Computed values

formula & functional & remark & d(Cl–H) at the transition state for the bond being cleaved [angstrom] & TS H···O distance (bond formation) [angstrom] & ν_imag of the transition state (magnitude, slab frozen) [cm^-1] & ZPVE correction to the forward barrier height [eV] \\
\hline
HCl* + O* → OH* + Cl* step on the Si/Ti-terminated (0001) facet of Ti5Si3 & rev-vdW-DF2 & the program warned about an electronic state & 1.32 & 1.89 & 60 & -0.01 \\